[HSE] CsPuVI6 (#149): calculated least direct gap = 2.56 eV